First-principles data

When rhombohedral BiInSi<sub>2</sub>Te<sub>6</sub> (R3, No. 146) is calculated with r2SCAN+rVV10, the ΔE<sub>f</sub> is -0.26 eV atom⁻¹.
We ran r2SCAN+rVV10 on monoclinic TeSe<sub>2</sub> (C2/m, No. 12) and found that its elastic shear modulus is 17 GPa and its Young's modulus (Y) is 42 GPa.
We ran r²SCAN on CuTa2O6 (Pbcn) and found that its magnetic moment per atom is 0.00 μB per atom.
When pyrite-type zinc peroxide (temperature: 600, bands: hse06, doping: 21) is calculated with Boltzmann transport at a constant relaxation time (r2SCAN's bands fitted to HSE06's, with spin-orbit coupling), the CRTA Seebeck coefficient α at an n-type doping level of 10²¹ cm⁻³ and 600 K is -207 uV/K, the electron conductivity effective mass at n = 10²¹ cm⁻³ and 600 K is 1.93 m_0, the N<sub>v</sub>*K* at 600 K for an electron density of 10²¹ cm⁻³ is 4.3, the power factor S²σ at optimal electron doping at 600 K for a relaxation time of 10 fs is 62.5 μW/(cm K²), the best-axis power factor S²σ at optimal electron doping at 600 K for a relaxation time of 10 fs is 62.5 μW/(cm K²) and the ratio of the maximum n-type power factor along the best axis to the worst-axis power factor at the same carrier concentration and 600 K is 1.0.
When KCa3Al3Ge3O14 (Cm) (gap: G0W0) is calculated with the Bethe-Salpeter equation (on r2SCAN's bands, from G0W0's gap), the calculated first bright exciton energy (based on the G0W0 gap) is 5.71 eV.
When a (1 0 0) slab of monoclinic Mg<sub>2</sub>ZnSe<sub>6</sub> (P2<sub>1</sub>/c, No. 14) is calculated with r2SCAN+rVV10, the IP is 5.23 eV.
We ran r2SCAN, from the elastic constants on orthorhombic aluminum antimonate (AlSbO<sub>4</sub>) (Cmmm, No. 65) and found that its polycrystalline longitudinal sound velocity is 8.38 km s⁻¹, its v<sub>t</sub> (polycrystal) is 4.83 km s⁻¹ and its Θ<sub>D</sub> (elastic) is 720 K.
We ran GGA-PBEsol on hexagonal Lu<sub>2</sub>Sc<sub>3</sub>Ge<sub>3</sub> (P6<sub>3</sub>/mcm, No. 193) and found that its elastic shear modulus is 62 GPa and its Young's modulus (Y) is 150 GPa.
When the (112) surface of Sc4Zr3O12 (P-1) is calculated with r²SCAN, the specific surface energy is 0.99 J/m².
We ran r²SCAN on hexagonal KMoAs (P6<sub>3</sub>/m, No. 176) and found that its mass density is 4.14 g/cc, its ΔE vs. competing phases is 74 meV per atom and its cohesive energy is 3.49 eV atom⁻¹.
We ran r2SCAN+rVV10 on tetragonal ordered Hg<sub>0.75</sub>Zn<sub>0.25</sub>S (I-42m, No. 121) and found that its ΔE<sub>f</sub> is -0.39 eV atom⁻¹.
We ran r2SCAN, from the optical spectrum on tetragonal Fe<sub>2</sub>BiO (I4<sub>1</sub>/amd, No. 141) and found that its free-carrier plasma energy is 2.49 eV.
When tetragonal Zn<sub>2</sub>GeSe<sub>4</sub> (I-42m, No. 121) (temperature: 900, bands: hse06, carriers: electrons, doping: 19) is calculated with r2SCAN's bands fitted to HSE06's (with spin-orbit coupling), the band gap used in the calculation (HSE06 with spin-orbit coupling) is 2.41 eV.
We ran r²SCAN on monoclinic Li<sub>2</sub>Ba<sub>6</sub>AgRe<sub>3</sub>N<sub>12</sub> (P2<sub>1</sub>/m, No. 11) and found that its calculated energy gap is 1.74 eV.
We ran HSE on orthorhombic RbBiO<sub>3</sub> (Cmcm, No. 63) and found that its ΔE<sub>f</sub> is -1.01 eV atom⁻¹.
We ran r²SCAN on a (10-10) slab of Ti<sub>2</sub>AlN MAX phase and found that its work function Φ is 3.95 eV.